According to RPBE on r2SCAN+rVV10 geometries, one Ti atom on free-standing pristine monolayer 1H-MoS2, at 6% biaxial tension (remark: the same calculation in r2SCAN+rVV10 missed its lab check; may not be converged; the highest hop lies on one face, not in the crossing) has a saddle-point energy for passing through, measured from the free-atom limit of -2.63 eV.

At the r2SCAN+rVV10 level, one P atom on free-standing monolayer h-BN with a six-atom hole (one ring) whose 6 rim atoms each carry one H (remark: not checked against measurements; roughly relaxed, and needn't be a minimum or a saddle) shows an energy relative to the isolated atom, pinned at the widest channel's narrowest point of 1.42 eV.

According to HSE06+rVV10 on r2SCAN+rVV10 geometries, single Cd atom on freestanding GaSe monolayer with one Se vacancy in the top Se layer (remark: the same calculation in r2SCAN+rVV10 missed its lab check) has a saddle-point energy for passing through, measured from the free-atom limit of 1.29 eV and an energy relative to an adatom on the pristine sheet at the transition state for passing through of 1.47 eV.

At the rev-vdW-DF2 on r2SCAN+rVV10 geometries level, one H atom on free-standing single-layer 1H-WS2 with an opposite-face S divacancy of minimal separation (remark: r2SCAN+rVV10 missed the one such barrier measured; partly strain, at r2SCAN+rVV10's lattice constant) shows an E(TS) − E(sheet) − E(free atom) for passage through the sheet of -1.95 eV, a transition-state energy for passing through the sheet, relative to ½ H2 of 0.47 eV and a transition-state energy for passing through, relative to an adatom on the pristine sheet of -1.41 eV.

According to r2SCAN+rVV10, one lead atom on free-standing monolayer 1H-MoTe2 with oxygen in place of one tellurium of the upper face (remark: this method missed its lab check; the saddle is unconfirmed) has a saddle-point energy for passing through, measured from the free-atom limit of 1.48 eV, an E_TS for penetration vs. bulk Pb of 4.58 eV and an energy relative to an adatom on the pristine sheet at the transition state for passing through of 2.61 eV.

According to r2SCAN+rVV10, one Zr atom on free-standing pristine monolayer InSe (remark: this method missed its lab check; may not be converged; the highest hop lies on one face, not in the crossing) has a saddle-point energy for passing through, measured from the free-atom limit of -1.90 eV and an E_TS for penetration vs. bulk Zr of 4.06 eV.